First-principles data

* amorphous Ga-Zn mixed oxide with a molar Ga-to-Zn ratio of 2:1, Ga atom (bonded to 4 O at 1.79 to 1.89 Å), undefected host, quenched structure no. 4: r²SCAN with semicore states (remark: such values missed their lab check; a learned potential made the glass; the sign means little, as η is near 1) ⁷¹Ga NMR quadrupolar coupling parameter C_Q -16.3 MHz
* amorphous phase of In-Ga-Zn-O with 2:3:1 cation stoichiometry, Ga atom (with a share of the trapped electrons; neighbours O at 1.89, 1.91 and 2.04 Å; nearest metal Zn at 2.62 Å; 1.51 Å from the defect) at an O vacancy (charge 0; the missing O was bonded to 2 Ga and 1 Zn; nearest metals Ga at 1.5 Å, Zn at 1.8 Å, In at 2.5 Å, Ga at 3.0 Å and Zn at 3.2 Å): r²SCAN (remark: such values missed their lab check; a learned potential made the glass; the sign means little, as η is near 1) ⁷¹Ga NMR quadrupolar coupling parameter C_Q -24.6 MHz, η (EFG) 0.94
* amorphous phase of In-Ga-Zn-O with 4:2:3 cation stoichiometry, Ga atom (bonded to 4 O; 3.54 Å from the defect) at an O vacancy holding one H (charge -1; as H on metal; the missing O was bonded to 2 In and 2 Zn; nearest metals In at 1.7 Å, In at 2.1 Å, Zn at 2.3 Å, Zn at 2.3 Å and In at 3.2 Å): LAK on r²SCAN geometries (remark: such values missed their lab check; a learned potential made the glass; metals trap two of the electrons, and in HSE06 such forms are almost never as stable as charge +1) ⁷¹Ga NMR quadrupolar coupling parameter C_Q 16.1 MHz
* amorphous Ga2O3, Ga atom (bonded to 5 O at 1.86 to 2.05 Å), defect-free, quenched sample 8: LAK on r²SCAN geometries (remark: such values missed their lab check; a learned potential made the glass; the sign means little, as η is near 1) ⁷¹Ga NMR quadrupolar coupling parameter C_Q 9.4 MHz
* amorphous In-Ga-Zn oxide (In:Ga:Zn = 1:4:1), Ga atom (bonded to 5 O; 3.28 Å from the defect) at interstitial H (charge -1; as H on metal; nearest metals Ga at 1.7 Å, Zn at 1.9 Å, Ga at 2.5 Å, Ga at 2.6 Å and Ga at 3.2 Å): HSE06 on r²SCAN geometries (remark: such values missed their lab check; a learned potential made the glass; usually not the lowest form at this charge) ⁷¹Ga NMR quadrupolar coupling parameter C_Q -16.5 MHz
* amorphous phase of In-Ga-Zn-O with 5:1:6 cation stoichiometry, Ga atom (bonded to 5 O; to 4 O without the defect; 2.53 Å from the defect) at interstitial H (charge -1; as a hydroxyl; nearest metals Ga at 2.4 Å, In at 2.5 Å, Ga at 2.5 Å, Zn at 2.6 Å and Zn at 2.6 Å): HSE06 on r²SCAN geometries (remark: such values missed their lab check; a learned potential made the glass; it may ionize in a larger cell; metals trap two of the electrons, and in HSE06 such forms are almost never as stable as charge +1; includes a lasting rearrangement of the glass) ⁷¹Ga NMR quadrupolar coupling parameter C_Q -19.0 MHz
* amorphous Ga-Zn mixed oxide with a molar Ga-to-Zn ratio of 1:1, Ga atom (bonded to 5 O at 1.85 to 1.99 Å), undefected host, quenched structure no. 8: LAK on r²SCAN geometries (remark: such values missed their lab check; a learned potential made the glass) ⁷¹Ga NMR quadrupolar coupling parameter C_Q 14.1 MHz
* amorphous In-Ga oxide (In:Ga = 1:5), Ga atom (bonded to 5 O; 3.94 Å from the defect) at an O vacancy holding one H (charge -1; as H on metal; the missing O was bonded to 1 In and 2 Ga; nearest metals Ga at 1.3 Å, Ga at 2.0 Å, In at 2.2 Å, Ga at 3.5 Å and Ga at 3.6 Å): LAK on r²SCAN geometries (remark: such values missed their lab check; a learned potential made the glass; metals trap two of the electrons, and in HSE06 such forms are almost never as stable as charge +1) ⁷¹Ga NMR quadrupolar coupling parameter C_Q 21.6 MHz
* amorphous Ga-Zn oxide (Ga:Zn = 5:1), Ga atom (bonded to 6 O at 1.90 to 2.12 Å), defect-free, quenched sample 7: r²SCAN with semicore states (remark: such values missed their lab check; a learned potential made the glass) ⁷¹Ga NMR quadrupolar coupling parameter C_Q -15.8 MHz
* amorphous phase of In-Ga-Zn-O with 3:2:1 cation stoichiometry, Ga atom (bonded to 4 O; 2.84 Å from the defect) at an O vacancy holding one H (charge -1; as H on metal; the missing O was bonded to 1 In, 1 Ga and 1 Zn; nearest metals In at 1.9 Å, Ga at 2.0 Å, Zn at 2.4 Å, In at 2.5 Å and Ga at 3.0 Å): r²SCAN (remark: such values missed their lab check; a learned potential made the glass; it may ionize in a larger cell; metals trap two of the electrons, and in HSE06 such forms are almost never as stable as charge +1; includes a lasting rearrangement of the glass; the sign means little, as η is near 1) ⁷¹Ga NMR quadrupolar coupling parameter C_Q -15.7 MHz, η (EFG) 0.96
* amorphous phase of In-Ga-Zn-O with 1:3:2 cation stoichiometry, Ga atom (bonded to 4 O; 3.92 Å from the defect) at an O vacancy (charge 0; the missing O was bonded to 1 In, 1 Ga and 2 Zn; nearest metals In at 1.5 Å, Zn at 1.8 Å, Ga at 2.0 Å, Zn at 2.5 Å and Ga at 3.6 Å): r²SCAN (remark: such values missed their lab check; a learned potential made the glass) ⁷¹Ga NMR quadrupolar coupling parameter C_Q 18.7 MHz, η (EFG) 0.05
* amorphous In-Ga mixed oxide with a molar In-to-Ga ratio of 2:1, Ga atom (bonded to 5 O; 3.70 Å from the defect) at interstitial H (charge -1; as a hydroxyl; nearest metals In at 2.1 Å, In at 2.4 Å, In at 2.4 Å, In at 2.7 Å and In at 2.8 Å): LAK on r²SCAN geometries (remark: such values missed their lab check; a learned potential made the glass; the structure isn't a minimum in HSE06; it may ionize in a larger cell; metals trap two of the electrons, and in HSE06 such forms are almost never as stable as charge +1) ⁷¹Ga NMR quadrupolar coupling parameter C_Q -26.9 MHz